Calculated properties

1. Fe–Au pair (neutral atoms, isolated), lowest electronic state found, relative to the separate atoms: scalar-relativistic ωB97M-V (remark: not checked against measurements) interaction energy (1.4 Å apart) 27.03 eV, interaction energy (1.5 Å apart) 17.17 eV, interaction energy (1.6 Å apart) 10.36 eV, interaction energy (1.8 Å apart) 2.999 eV, interaction energy (2 Å apart) -0.080 eV, interaction energy (2.2 Å apart) -1.247 eV